Computed values

An O atom (bonded to 3 Ga; 3.27 Å from the defect) at an O vacancy holding one H (charge -1; as H on metal; the missing O was bonded to 1 In, 1 Ga and 1 Zn; nearest metals Zn at 1.5 Å, Ga at 1.8 Å, In at 2.0 Å, Ga at 2.7 Å and Zn at 3.5 Å) in non-crystalline In–Ga–Zn oxide with [In]:[Ga]:[Zn] = 2:1:1 was studied in LAK on r2SCAN geometries (remark: such values missed their lab check; a learned potential made the glass; the structure isn't a minimum in HSE06; it may ionize in a larger cell; metals trap two of the electrons, and in HSE06 such forms are almost never as stable as charge +1), where its electric quadrupole coupling constant C_Q of the O-17 nucleus equals 3.79 MHz. Nb on Zr's site next to Sc on Zr's site in monoclinic ZrO2 (space group P21/c) (charge -1, spin 1/2, about C1 symmetry, nucleus: Nb with 7 O at 1.96 to 2.31 Å, part of the defect and with the most spin) was studied in PBEsol on HSE06 geometries (remark: not checked against measurements), where its CQ(⁹³Nb) equals 102 MHz.